DFT results

Within HISS, Sn on Zn's site near the interface of amorphous Al2O3 on ZnO(11-20) (2.3 Å into the ZnO from interface 1) (remark: one site in one model; the same calculation in HSE06 missed its lab check) is found to have a Fermi level position above the ZnO VBM where the stable charge state changes between +2 and 0 of 3.19 eV.